## L12 Fe₃Ni, at 3 GPa
PBE results
density of electronic states g(E) within roughly 0.2 eV on either side of the Fermi level: 1.134 states/eV per atom
avg. Fermi velocity v_F: 2.708 10⁵ m/s
maximum site-projected spin moment: 2.615 μB

## K2NiF4-type distrontium ruthenate, -3% biaxial strain in the (001) plane
PBEsol results
density of electronic states g(E) within roughly 0.2 eV on either side of the Fermi level: 0.375 states/eV per atom
strain energy: 31.73 meV per atom
average of the two in-plane principal stresses (tension taken as positive): -13.72 GPa

## L21 CuNi₂Sn
optB88-vdW results
density of electronic states g(E) within roughly 0.2 eV on either side of the Fermi level: 0.567 states/eV per atom
avg. Fermi velocity v_F: 6.020 10⁵ m/s

## trigonal C₄PbSi₄Sn in #156, on the lattice of GeSi4C4Sn
PBE results
density of electronic states g(E) within roughly 0.2 eV on either side of the Fermi level: 0.238 states/eV per atom